First-principles data

[r2SCAN meta-GGA] substitutional Mn on Al sites at the Σ3 (112)[1-10] STGB in CsCl-structured RuAl, 1.15 solute atoms per nm²: min. Mn-Ru interatomic distance, d_min = 2.52 Å, min. Mn-Al interatomic distance, d_min = 2.99 Å, Bader charge of the Mn solute = 0.68 e, additional expansion perpendicular to the boundary plane vs. the clean boundary = 0.01 Å